DFT results

Crystal	Symmetry	Case	Method	Result
TiTaNi$_2$Al$_4$ intermetallic	Pmm2, orthorhombic	-	HSE	bulk modulus 144 GPa
SiC	P42/mnm	-	SevenNet-l3i5 (machine-learned potential)	energy relative to the P63mc structure 44.44 meV/atom
Na$_3$Pd intermetallic	I4/mmm, tetragonal	-	MACE-MPA-0 (machine-learned potential)	formation energy -0.03 eV/atom
Al$_2$SiTe	I$\bar{4}$2d, tetragonal	under +2.25% shear between [001] and [100]	rSCAN	computed smallest direct gap 1.231 eV